With r2SCAN, we obtain for a (010)-oriented surface of orthorhombic ditantalum pentoxide (Ta₂O₅) (Pmmn) (13.0 Å slab) (remark: doubtful: it includes the strain energy of another functional's geometry) a surface energy σ of 0.81 J/m2.
Calculations on an orthorhombic Pd₄Ni₂Si₃(010) slab (Amm2) (15.9 Å slab) with PBEsol yield an E_vac − EF of 4.80 eV.
With BLYP, we obtain for In-site Pb (Pb_{In}) in tetragonal In₂AlP₂Sb (I4̄m2) (1 out of 10) (remark: doubtful) a net spin magnetic moment per cell of 0.500 μ_B and a maximum spin magnetic moment on a single atom of 0.050 μ_B.
Calculations on a monoclinic zinc tungsten oxide(001) slab (5.0 Å slab) with PBE yield an ionization energy of 7.82 eV.
With SevenNet-0 (machine-learned potential), we obtain for Zr6CN5 (C2/m) a bulk modulus K of 242 GPa.
With PET-OMat-S (machine-learned potential), we obtain for a neutral Li interstitial in LiF (Fm-3m) (54-atom cell, Li-rich) a defect formation energy of 1.29 eV.
Calculations on rhombohedral Al₂NP (R3m) with PBE yield a Hill shear modulus of 52.24 GPa, an aggregate Young's modulus Y (VRH) of 135.2 GPa, an elastic tensor component C11 of 175.1 GPa, an elastic tensor component C12 of 76.94 GPa, an elastic tensor component C13 of 54.43 GPa and an elastic tensor component C33 of 269.5 GPa.
Calculations on tetragonal ZrTaC₂ (P4/mmm) with LDA (remark: doubtful) yield an average DOS within approximately ±0.4 eV of the Fermi level of 0.292 states/eV per atom.